Calculated properties

Compound & Case & Theory & Remark & Dopant segregation energy (mid-film reference, negative when segregation is favored) [eV per La] \\
\hline
slab model of the monoclinic HfO2 (-111) surface (P21/c, free-standing, 6 cation layers) & adsorbate-free, 2 La substituted for Hf and 1 O removed per 44 Å² cell, La one cation layer below the outermost & one-shot HSE06 on r2SCAN+rVV10 orbitals and geometries & the same calculation in r2SCAN+rVV10 missed its lab check & -0.250 \\